Computed values

reaction Mo((CH3)3CN)2(N(CH3)2)2* → Mo(CH3C(CH2)(CH3)N)((CH3)3CN)(N(CH3)2)2* + H* on Mo(110) precovered with 9.1 NH per nm², slab area 1.75 × 10⁻¹⁴ cm² per cell by harmonic transition-state theory on rev-vdW-DF2 (remark: this method missed its lab check on clean surfaces' barriers; the layer rearranges into a higher form than its reference, and a lower one may exist; getting through the layer probably has a higher barrier; may be too fast, as any rise to the separated fragments isn't counted) → log₁₀ of the reaction probability per gas-surface collision at 300 °C, without blocking by the layer -7.0
the reaction HCOOH* → CHOH* + O* on Ru(0001) precovered with 5.9 CO per nm², 1.02 nm² cell by harmonic transition-state theory on r²SCAN+rVV10//rev-vdW-DF2 (remark: the same calculation in rev-vdW-DF2 missed its lab check on clean surfaces' barriers; any barrier to entering the layer is left out) → log₁₀ of the reaction probability per gas-surface collision at 300 °C, without blocking by the layer -2.9
reaction Ir(MeCp)(chd)* → Ir(cyclo[CH2CHCHCHCHCH])(MeCp)* + H* on Ir(111) precovered with 5.0 O per nm², 1.61 nm² cell, chd: 1,3-cyclohexadiene by harmonic transition-state theory on RPBE//rev-vdW-DF2 (remark: any barrier to entering the layer is left out; may be too fast, as any rise to the separated fragments isn't counted) → log₁₀ of the reaction probability per gas-surface collision at 300 °C, without blocking by the layer -8.2
decomposition of *Al(C₂H₅)₃ to *Al(C₂H₅)₂ and *C₂H₅ over Al-terminated θ-CuAl₂(001) already covered by 8.2 Cl adatoms per nm², slab area 1.46 × 10⁻¹⁴ cm² per cell by harmonic transition-state theory on RPBE//rev-vdW-DF2 (remark: the surface itself rearranges; any barrier to entering the layer is left out; may be too fast, as any rise to the separated fragments isn't counted) → log₁₀ of the reaction probability per gas-surface collision at 300 °C, without blocking by the layer -18.8